Calculated properties

Crystal & Symmetry & Theory & Highest LO frequency of the IR-active modes [cm-1] \\
\hline
CaCu2GeS4 & I-42m & r²SCAN & 411 \\